When an O atom (in OH; bonded to H, and to Si of the surface; donating an H bond to O) of reacted H2O2 (split into OH (on Si) and CH4O (with CH3 from the slab, with no bond to the surface)) on amorphous SiO2 with 4.1 Si-CH3 per nm² (coverage 0.69 per nm²) is calculated with PBEsol ΔSCF on r2SCAN+rVV10 geometries (remark: its lab check passed, but had no case like this; one small patch, and a learned potential made the glass; other products may be lower), the binding energy E_b of the oxygen 1s level with respect to the vacuum level of the surface without adsorbates (calibrated to one measured line) is 536.95 eV and the oxygen 1s core-electron binding energy shift (ΔCEBE) from the same level in the substrate is -0.36 eV.